Computed values

formula  symmetry  theory  result
FeTa2MoO8  Imm2  r2SCAN+U  density 7.65 g/cm³; energy above competing phases 36 meV/atom
Fe3 P1 Ti1  P4/nmm  r2SCAN+rVV10  density 6.53 g/cm³; energy above competing phases 44 meV/atom; cohesive energy 5.21 eV/atom; states at Fermi level 0.57 per eV per atom
Cr1 Eu2 O4  I4/mmm  r2SCAN+rVV10  density 7.96 g/cm³; energy above competing phases -94 meV/atom; cohesive energy 5.95 eV/atom; states at Fermi level 1.30 per eV per atom
LuThPd2  Pmc21  DFT-r2SCAN  density 11.35 g/cm³; energy above competing phases -6 meV/atom; cohesive energy 5.48 eV/atom; states at Fermi level 0.87 per eV per atom
KCoIO6  Ama2  r2SCAN+U  density 4.10 g/cm³; energy above competing phases 18 meV/atom
Fe1 Na1 S2  I-42d  DFT-r2SCAN  density 2.59 g/cm³; energy above competing phases -1 meV/atom; cohesive energy 3.82 eV/atom
Ba1 Sb2 Zn2  Pnma  DFT-r2SCAN  density 6.09 g/cm³; energy above competing phases -65 meV/atom; cohesive energy 2.69 eV/atom
Li4 Mo3 O8  R3m  DFT-PBE  density 5.04 g/cm³; energy above competing phases 26 meV/atom; cohesive energy 5.39 eV/atom
RbTiCl4  Cmc21  r2SCAN+U+rVV10  density 2.85 g/cm³; energy above competing phases 61 meV/atom
Ba3 Ni1 O9 Os2  P-3m1  r2SCAN+U  density 8.42 g/cm³; energy above competing phases -37 meV/atom
trigonal Na4Ti5O12  -  DFT-r2SCAN  density 3.73 g/cm³; energy above competing phases -14 meV/atom; cohesive energy 5.93 eV/atom
Ni1 P1 Ti1  Pnma  DFT-PBEsol  density 6.29 g/cm³; states at Fermi level 0.68 per eV per atom